Calculations on KLaSiSe₄ [P2₁] with mTASK yield a calculated maximum gap around the Fermi energy of 3.790 eV and a calculated HOMO-LUMO energy gap ΔE_HL of 3.790 eV.
With r²SCAN, we obtain for a neutral scandium-on-niobium antisite in ScNbSi [I4/mmm] (30 atoms/cell) a N(E) within ~0.4 eV of E_F of 0.824 states/eV per atom.
With r2SCAN+rVV10, we obtain for TiSi₆C₇ [Imm2] a calculated maximum gap around the Fermi energy of 1.467 eV and a calculated HOMO-LUMO energy gap ΔE_HL of 1.467 eV.
Calculations on a germanium-on-arsenic substitution (next to 1 Cs, 3 K and 7 Rb) in CsRb₃K₂As₂ [P3m1] (substituted fraction x = 1/8) with GGA-PBEsol yield a N(E) within ~0.4 eV of E_F of 0.594 states/eV per atom.
With r2SCAN+D3(BJ), we obtain for a neutral Y vacancy (site 2 of 2) in CaY2ZrP4 [P2/m] (32-atom cell, from the pure elements) a defect formation energy of 8.00 eV.
Calculations on WFePt2 [P4/mmm] with MACE-MPA-0 (machine-learned potential) yield a K_0 of 263 GPa.
Calculations on a neutral gallium vacancy defect (site 1 of 4) in Ga₂B₂P₃Sb [P1] (32 atoms/cell) with r²SCAN yield an average outward movement of the atoms coordinating the defect site of -0.137 Å and a maximum host-atom displacement of 0.341 Å.
Calculations on AgAuCu₁₂Ga₂ [Imm2] with GGA-PBEsol yield a theoretical density of 10.06 g/cc, a nearest-neighbor distance averaged over all atoms of 2.559 Å, a unit-cell parameter a of 5.213 Å, a b-axis lattice constant of 8.474 Å, a c of 9.017 Å and a mean interatomic distance between gold and its 12 nearest neighbouring atoms of 2.618 Å.